DFT results

Within rev-vdW-DF2, InCl3 adsorbed on bare cubic TaN(100), distorted (coverage 0.65 per nm², intact) (remark: partly dissociated, with a bond stretched by over 18%; the thin slab distorts; the surface is metastable, as it has a lower form; at best metastable, as a reacted form is lower in r2SCAN+rVV10) is found to have a shortest interfacial Cl-Ta bond, adsorbate Cl to substrate Ta of 2.47 angstrom.